| Crystal | Symmetry | Case | Functional | Remark | Result |
|---|---|---|---|---|---|
| HgZn4S2Te3 | Cm | -0.75% isotropic strain within the (001) plane | DFT-HSE06 | - | lattice constant a 13.79 Å; lattice constant b 4.184 Å; lattice constant c 10.27 Å; density 5.803 g/cm³; mean distance to the nearest neighbour 2.455 Å; shortest distance from Te to its first shell of neighbours 2.624 Å |
| C10Cl8 | P2_1/c | - | PBEsol+D3(BJ) | - | theoretical smallest direct gap 2.120 eV |
| Mn2Cl2BrI | R3m | uniaxially strained by +1% along [0001] | SCAN+rVV10 | - | net moment 1.67 μB per atom |
| Fe3Au5CoNi | Pm | - | WC | - | density of states within about 0.2 eV of the Fermi level 0.906 states/eV per atom; spin polarisation near the Fermi level -72.02 %; largest spin moment on one atom 2.925 μB |
| Ca2CdCuO4 | Cmmm | - | DFT-r2SCAN | - | lattice constant a 6.256 Å; lattice constant b 8.067 Å; lattice constant c 4.119 Å; density 5.114 g/cm³; mean distance to the nearest neighbour 2.104 Å |
| YInS2 | R-3m | - | DFT-PBEsol | - | energy of formation -1.43 eV per atom |
| Nb2Re2S7Te | Pm | uniaxially strained by +1% along [010] | HSE06+D3 | - | longest distance from Re to its first shell of neighbours 2.659 Å; mean transverse strain -0.169 % |
| Ta4FeP | P4/mcc | -2.4% isotropic strain within the (001) plane | SevenNet-l3i5 (machine-learned potential) | - | volume 15.8 Å³ per atom |
| InGaWO6 | P-31c | - | SCAN+rVV10 | doubtful: it includes the strain energy of another functional's geometry | energy of formation -2.12 eV per atom |
| La2GeBr2 | R-3m | - | DFT (LDA) | - | mean electron mass 0.35 electron masses |
| V7Pt | I4/mmm | - | MACE-MPA-0 (machine-learned potential) | - | volume 13.6 Å³ per atom |
| LiLuPtGe | F-43m | on the lattice of LiLuNiGe | DFT-HSE06 | - | theoretical band gap 1.45 eV |
| CaCdPH | P63mc | - | DFT-HSE06 | - | theoretical smallest direct gap 2.319 eV; hole mass (harmonic mean over directions) 0.658 m_e |
| Y2O | P-3m1 | - | DFT-PBEsol | - | bulk modulus 85 GPa |
| CrPt5As | P4/mmm | - | OFR2 | - | volume 15.6 Å³ per atom |
| V4WC4N | R-3m | - | DFT-PBEsol | - | density of states within about 0.2 eV of the Fermi level 0.500 states/eV per atom; shear modulus (Hill average) 208.4 GPa; Young's modulus (Hill average) 518.4 GPa; elastic constant C11 622.9 GPa; elastic constant C12 174.7 GPa; elastic constant C13 216.4 GPa |
| ordered PbS0.2Se0.8 | Immm | - | MGGAC | - | theoretical band gap 0.82 eV |
| Ca2Rh3Pt | R-3m | at 2.5 GPa | DFT (LDA) | - | volume 16.7 Å³ per atom |
| LiSeAsO | Cm | - | DFT-r2SCAN | - | density 3.891 g/cm³; mean distance to the nearest neighbour 1.953 Å; lattice constant a 5.546 Å; lattice constant b 5.442 Å; lattice constant c 5.018 Å; β of the conventional cell 94.66 ° |
| InGa3P2As2 | R3m | pressure: 8 GPa | DFT-r2SCAN | - | volume 20.9 Å³ per atom |
| TiMnCoGa | F-43m | - | DFT-r2SCAN | doubtful | density of states within about 0.2 eV of the Fermi level 0.848 states/eV per atom; mean Fermi velocity 2.321 10⁵ m/s; spin polarisation near the Fermi level -33.36 %; largest spin moment on one atom 3.471 μB |
| NbCoGa | P-62m | - | SevenNet-0 (machine-learned potential) | doubtful: it relaxed to a cell whose proportions differ from the given one's by over 8% | shear modulus (Hill average) 44.78 GPa; Young's modulus (Hill average) 123.6 GPa; elastic constant C11 238.0 GPa; elastic constant C12 144.7 GPa; elastic constant C13 155.5 GPa; elastic constant C33 181.5 GPa |
| ScAuP2Se6 | P-31c | - | MACE-MPA-0+D3(BJ) (machine-learned potential) | - | energy of formation -0.48 eV per atom |
| Sr2HfMoO6 | Fm-3m | - | DFT-PBEsol | - | density of states within about 0.2 eV of the Fermi level 0.407 states/eV per atom; shear modulus (Hill average) 90.45 GPa; Young's modulus (Hill average) 233.7 GPa; elastic constant C11 385.0 GPa; elastic constant C12 88.21 GPa; elastic constant C44 64.18 GPa |